Computed values

Bis(ethylcyclopentadienyl)ruthenium adsorbed on a full inhibitor layer of ethanol (bound by EtOH + OH* → C2H5O* + H2O; 4.1 per nm²) on amorphous TiO2 with 4.1 OH per nm² (1.46 nm² cell) was studied in r2SCAN+rVV10 (remark: one patch of a glass that a learned potential made), where its shortest distance from the molecule's Ru to an inhibitor's H equals 3.12 angstrom, its height of the precursor Ru atom above the topmost heavy atom of the undisturbed layer equals 1.0 angstrom and its adsorbate net charge from Bader analysis equals 0.02 e.

Within r2SCAN+rVV10, bis(ethylcyclopentadienyl)ruthenium adsorbed on a full inhibitor layer of acetic acid (bound by AcOH + OH* → C2H3O2* + H2O; 5.6 per nm²), less one molecule per cell, on Cu2O(100) with 5.6 bridging OH per nm² (a model of copper's native oxide) (1.43 nm² cell) is found to have a shortest distance from the molecule's Ru to an inhibitor's H of 2.99 angstrom, a height of the precursor Ru atom above the topmost heavy atom of the undisturbed layer of 1.7 angstrom and an adsorbate net charge from Bader analysis of 0.02 e.

Within r2SCAN+rVV10, bis(ethylcyclopentadienyl)ruthenium adsorbed on a full inhibitor layer of butyltrihydroxysilane (bound by Si(nBu)(OH)3 + NH2* → SiC4H11O3* + NH3; 3.4 per nm²) on amorphous Si3N4 with 4.3 NH2 and 4.3 NH per nm² (1.16 nm² cell) (remark: one patch of a glass that a learned potential made; the slab has a lower form) is found to have a shortest distance from the molecule's Ru to an inhibitor's H of 2.86 angstrom, a height of the precursor Ru atom above the topmost heavy atom of the undisturbed layer of -0.1 angstrom and an adsorbate net charge from Bader analysis of 0.05 e.

Bis(cyclopentadienyl)ruthenium adsorbed on a full inhibitor layer of pyridine (bound by pyridine → C5H4N* + ½ H2; 4.5 per nm²), less one molecule per cell, on TiN(100) (clean surface) (supercell area of 1.78 nm²) was studied in r2SCAN+rVV10, where its shortest distance from the molecule's Ru to an inhibitor's H equals 3.06 angstrom, its height of the precursor Ru atom above the topmost heavy atom of the undisturbed layer equals 2.7 angstrom and its adsorbate net charge from Bader analysis equals 0.01 e.

Within r2SCAN+rVV10, bis(ethylcyclopentadienyl)ruthenium adsorbed on a full inhibitor layer of acetylacetone (enol) (bound by Hacac → C5H7O2* + ½ H2; 2.7 per nm²) on bare Cu(111) slab (supercell area of 1.48 nm²) is found to have a shortest distance from the molecule's Ru to an inhibitor's H of 3.04 angstrom, a height of the precursor Ru atom above the topmost heavy atom of the undisturbed layer of 3.3 angstrom and an adsorbate net charge from Bader analysis of 0.00 e.